First-principles data

Compound  Space group  Method  Energy of mixing from Ba2MgSi2O7 and Sr2MgSi2O7 in the P-421m structure [meV/atom]
Ba3SrMg2Si4O14  Cm  PBEsol  0.973